- TiNiGe [P-62m]: HSE energy of formation -0.69 eV per atom